DFT results

Calculations on a tungsten dopant on a niobium site in A15 Nb₃Rh (on 1 of 24 sublattice sites) with DFT (r2SCAN) yield an energy of substitution of 0.60 eV.

With vdW-DF, we obtain for a magnesium dopant on a gallium site (site 2 of 7) in ordered In₀.₁₂₅Ga₀.₈₇₅N (Pm) (on 1 of 14 sublattice sites) (remark: doubtful: it includes the strain energy of another functional's geometry) an energy of substitution of 0.41 eV.

With DFT (r2SCAN), we obtain for a palladium dopant on a molybdenum site (site 2 of 2) in β-magnesium molybdate (on 1 of 4 sublattice sites) an energy of substitution of 11.52 eV.

With DFT (PBEsol), we obtain for Al substituting for Ni in 2H-BaNiO3 (P63/mmc) (1 in 6) an energy of substitution of -4.17 eV.

Calculations on a silicon dopant on a germanium site in Ag₂GeSSe₂ (Cmc2₁) (on 1 of 6 sublattice sites) with hybrid DFT (HSE06) yield an energy of substitution of -0.65 eV.

With MACE-MPA-0 (machine-learned potential), we obtain for a ruthenium dopant on an indium site in indium mononitride (InN) (F4̄3m) (on 1 of 16 sublattice sites) an energy of substitution of 2.63 eV.

With N12, we obtain for a carbon dopant on a zinc site in zinc telluride (ZnTe) (P6₄22) (on 1 of 12 sublattice sites) an energy of substitution of 5.28 eV.

With hybrid DFT (HSE06), we obtain for a tungsten dopant on a tantalum site in rhombohedral double perovskite Ba₂BiTaO₆ (on 1 of 4 sublattice sites) (remark: doubtful: it includes the strain energy of another functional's geometry) an energy of substitution of 3.87 eV.

Calculations on a lead dopant on a tin site in CaPd₂Sn (P6₃/mmc) (on 1 of 8 sublattice sites) with SevenNet-l3i5 (machine-learned potential) yield an energy of substitution of 0.73 eV.

Calculations on a lead dopant on an indium site in InSn₃ (I4/mmm) (on 1 of 8 sublattice sites) with DFT (r2SCAN) (remark: doubtful) yield an energy of substitution of -0.04 eV.

With DFT (PBEsol), we obtain for a gallium dopant on a titanium site in NiAs-type titanium(II) selenide (P6₃/mmc) (on 1 of 18 sublattice sites) an energy of substitution of 3.02 eV.

Calculations on an yttrium dopant on a lanthanum site in LaPdZn (P31m) (on 1 of 9 sublattice sites) with hybrid DFT (HSE06) yield an energy of substitution of -0.09 eV.

With BEEF-vdW, we obtain for a zinc dopant on a tin site in Pd₉Sn₂Bi (P4/mmm) (on 1 of 4 sublattice sites) an energy of substitution of 0.44 eV.

Calculations on a calcium dopant on a cadmium site in cadmium indium oxide (CdIn₂O₄) (I4₁/amd) (on 1 of 4 sublattice sites) with hybrid DFT (HSE06) (remark: doubtful: it includes the strain energy of another functional's geometry) yield an energy of substitution of -3.84 eV.

Calculations on Pd substituting for Pt (10-fold site) in CaPt4Ga6 (P-6m2) (1 in 12) with DFT (PBEsol) yield an energy of substitution of 0.28 eV.

With r2SCAN+D3(BJ), we obtain for a silicon dopant on a phosphorus site (site 1 of 4) in Ga₅AlP₄As₂ (Pm) (on 1 of 8 sublattice sites) an energy of substitution of 1.98 eV.

With HSE06+D3(BJ), we obtain for Te substituting for S (site 1 of 6) in BiAs3S6 (P21/m) (1 in 24) (remark: doubtful: it includes the strain energy of another functional's geometry) an energy of substitution of 0.26 eV.

Calculations on Fe substituting for Mn in TiMo2Mn (F-43m) (1 in 8) with DFT (r2SCAN) yield an energy of substitution of 0.11 eV.

Calculations on a manganese dopant on a nickel site (next to 4 Fe and 8 Ni) in FePtPdNi₅ (P4/mmm) (on 1 of 20 sublattice sites) with DFT (r2SCAN) yield an energy of substitution of -0.39 eV.

With PET-MAD-S 1.6 (machine-learned potential), we obtain for a chlorine dopant on a sulfur site (next to 2 Cd and 2 Zn) in Cd₃Zn₃S₂Se₄ (Pm) (on 1 of 4 sublattice sites) an energy of substitution of 0.39 eV.

Calculations on an antimony dopant on a tellurium site in ordered Hf₀.₅Ti₀.₅Se₁.₅Te₀.₅ (P3m1) (on 1 of 4 sublattice sites) with rVV10 yield an energy of substitution of 1.12 eV.

Calculations on a phosphorus dopant on an arsenic site (site 2 of 3) in InAl₅N₃As₃ (Cm) (on 1 of 9 sublattice sites) with AM05 (remark: doubtful: it includes the strain energy of another functional's geometry) yield an energy of substitution of -0.44 eV.

Calculations on a silicon dopant on an oxygen site (site 3 of 4) in strontium orthogermanate (Sr₂GeO₄) (P2₁/c) (on 1 of 16 sublattice sites) with MACE-MPA-0 (machine-learned potential) yield an energy of substitution of 6.77 eV.

Calculations on an indium dopant on a magnesium site in ordered Mg₀.₅Hg₀.₅SiP₂ (I4̄) (on 1 of 8 sublattice sites) with DFT (r2SCAN) (remark: doubtful) yield an energy of substitution of 1.90 eV.

Calculations on a chlorine dopant on a sulfur site in LuSBr (Pmmn) (on 1 of 8 sublattice sites) with r2SCAN+D3(BJ)-ATM (remark: doubtful: it includes the strain energy of another functional's geometry) yield an energy of substitution of 1.22 eV.

With SCAN+rVV10, we obtain for In substituting for Ga (site 3 of 5) in Ga7BAs4Sb4 (Amm2) (1 in 14) (remark: doubtful: it includes the strain energy of another functional's geometry) an energy of substitution of 0.25 eV.

Calculations on Ge substituting for Sn in Hf5SnSb2 (C2/c) (1 in 4) with DFT (r2SCAN) yield an energy of substitution of -0.86 eV.

With r2SCAN+SOC, we obtain for Li substituting for Ge in Ca2SnGeSe4 (P2/m) (1 in 4) (remark: doubtful: it includes the strain energy of another functional's geometry) an energy of substitution of -2.03 eV.

With rVV10, we obtain for a carbon dopant on a sulfur site (site 2 of 3) in hafnium trisulphide (HfS₃) (P2₁/m) (on 1 of 24 sublattice sites) an energy of substitution of 3.94 eV.

Calculations on a cadmium dopant on an indium site in Hf₄ZnInC₂ (P6̄m2) (on 1 of 4 sublattice sites) with DFT (r2SCAN) yield an energy of substitution of 0.76 eV.

Calculations on a silver dopant on a zinc site (site 6 of 6) in ordered Cd₀.₂₅Zn₀.₇₅S₀.₅Te₀.₅ (Cm) (on 1 of 12 sublattice sites) with DFT (PBEsol) yield an energy of substitution of 0.82 eV.

Calculations on a chromium dopant on a vanadium site in CaV₂O₅ (Pmmn) (on 1 of 8 sublattice sites) with DFT (PBEsol) (remark: not the ground state) yield an energy of substitution of 1.79 eV.